{"compound": "triclinic Gd₂Mn₃Sb₄S₁₂", "space_group": "P-1", "method": "DFT (r2SCAN)", "number of electrons in occupied 5d states per Gd atom": 1.8, "number of electrons in occupied 4f states per Gd atom": 7.1, "normalized first moment of the occupied Gd 4f projected density of states about the VBM [eV]": -5.26, "number of electrons in occupied 3d states per Mn atom": 5.3, "normalized first moment of the occupied Mn 3d projected density of states about the VBM [eV]": -2.85, "number of electrons in occupied 5s states per Sb atom": 1.9}
{"compound": "Mg3Ag2Ga4", "space_group": "C2/m", "method": "DFT (r2SCAN)", "mean atomic volume [Å³/atom]": 18.5}
{"compound": "Li2PtAl", "space_group": "F-43m", "method": "DFT (r2SCAN)", "heat of formation [eV atom⁻¹]": -0.73}
{"compound": "monoclinic Sr₂ZnWO₆", "method": "GW (G₀W₀@r2SCAN)", "calculated bandgap [eV]": 5.07}